Computed values

Formula & Symmetry & Case & Method & Remark & Result \\
\hline
α-AlF3 & R-3c & interstitial Ag & r2SCAN meta-GGA & the guest may have taken a host atom's site & Bader charge of the Ag atom in charge state -1 -0.53 e \\
HfZrO4 & P-1 & interstitial Ag, an ordered alloy & r2SCAN meta-GGA & this charge state isn't settled & Bader charge of the Ag atom in charge state -2 -0.32 e \\
1T-hafnium disulphide & P$\bar{3}$m1, #164 & Ag-on-Hf substitution (Ag$_\text{Hf}$) & r2SCAN+rVV10 & this charge state isn't settled & Bader charge of the Ag atom in charge state -1 0.62 e \\